Simulation summary

rhombohedral YInN₂ in R3̄m, neutral vacant Y site, 28-site supercell | WC | net magnetic moment of the simulation cell (spin only) 3 μB | max. atomic spin moment ms 0.280 μB